Calculated properties

β-Si3N4(0001) with 6.0 OH and 6.0 NH per nm², (dimethylamino)trimethylsilane adsorbed, 1.50 nm² cell | transition-state theory on rev-vdW-DF2//r²SCAN+rVV10 (remark: not checked against measurements; the slab has a lower form) | activation energy of non-dissociative desorption at 250 °C (Arrhenius) 0.84 eV | log10 k<sub>des</sub> (k<sub>des</sub> in s⁻¹) for desorption of the intact molecule at 150 °C 7.6 | log10 k<sub>des</sub> (k<sub>des</sub> in s⁻¹) for desorption of the intact molecule at 250 °C 9.6 | log10 k<sub>des</sub> (k<sub>des</sub> in s⁻¹) for desorption of the intact molecule at 350 °C 10.9 | log10 k<sub>des</sub> (k<sub>des</sub> in s⁻¹) for desorption of the intact molecule at 450 °C 11.8
a-SiO<sub>2</sub> (4.1 OH/nm²), (cyclopentadienyl)trimethoxohafnium adsorbed on a full inhibitor layer of bis(dimethylamino)dimethylsilane (bound by SiMe2(NMe2)2 + H* → SiC4H12N* + C2H7N; 2.1 per nm²), 1.45 nm² cell | transition-state theory on r²SCAN+rVV10 (remark: not checked against measurements; one patch of a glass that a learned potential made; the slab has a lower form; with estimated vibrations) | activation energy of non-dissociative desorption at 250 °C (Arrhenius) 0.65 eV | base-10 logarithm of the Arrhenius A factor for non-dissociative desorption in s⁻¹ at 250 °C 18.3 | log10 k<sub>des</sub> (k<sub>des</sub> in s⁻¹) for desorption of the intact molecule at 150 °C 10.6 | log10 k<sub>des</sub> (k<sub>des</sub> in s⁻¹) for desorption of the intact molecule at 250 °C 12.1 | log10 k<sub>des</sub> (k<sub>des</sub> in s⁻¹) for desorption of the intact molecule at 350 °C 13.1
a-Al<sub>2</sub>O<sub>3</sub> (7.2 OH/nm²), tetrakis(dimethylamido)hafnium adsorbed on a full inhibitor layer of (dimethylamino)trimethylsilane (bound by SiMe3(NMe2) + H* → SiC3H9* + C2H7N; 2.7 per nm²), 1.11 nm² cell | transition-state theory on HSE06-D3(BJ)//r²SCAN+rVV10 (remark: not checked against measurements; one patch of a glass that a learned potential made; the slab has a lower form; with estimated vibrations) | activation energy of non-dissociative desorption at 250 °C (Arrhenius) 0.74 eV | log10 k<sub>des</sub> (k<sub>des</sub> in s⁻¹) for desorption of the intact molecule at 150 °C 10.2 | log10 k<sub>des</sub> (k<sub>des</sub> in s⁻¹) for desorption of the intact molecule at 250 °C 11.9 | log10 k<sub>des</sub> (k<sub>des</sub> in s⁻¹) for desorption of the intact molecule at 350 °C 13.1
clean W(110) surface, Mo(C6H6)2 adsorbed on a full inhibitor layer of aniline (bound by aniline → C6H6N* + ½ H2; 2.0 per nm²), 1.48 nm² cell | transition-state theory on r²SCAN+rVV10 (remark: not checked against measurements; a structure isn't fully relaxed; with estimated vibrations) | activation energy of non-dissociative desorption at 250 °C (Arrhenius) 0.81 eV | base-10 logarithm of the Arrhenius A factor for non-dissociative desorption in s⁻¹ at 250 °C 16.4 | log10 k<sub>des</sub> (k<sub>des</sub> in s⁻¹) for desorption of the intact molecule at 150 °C 6.8 | log10 k<sub>des</sub> (k<sub>des</sub> in s⁻¹) for desorption of the intact molecule at 250 °C 8.6 | log10 k<sub>des</sub> (k<sub>des</sub> in s⁻¹) for desorption of the intact molecule at 350 °C 9.9